Simulation summary

amorphous InGaZnO4 of low density (4.75 g/cm³), O atom (bonded to 1 In and 2 Zn; 3.57 Å from the defect) at an O vacancy holding one H (charge -1; as H on metal; the missing O was bonded to 1 In, 1 Ga and 1 Zn; nearest metals In at 2.0 Å, Zn at 2.0 Å, Ga at 2.0 Å, Ga at 3.0 Å and Zn at 3.7 Å) by LAK on r2SCAN geometries (remark: such values missed their lab check; a learned potential made the glass; it may ionize in a larger cell; metals trap two of the electrons, and in HSE06 such forms are almost never as stable as charge +1) => quadrupole coupling C_Q of ¹⁷O 5.22 MHz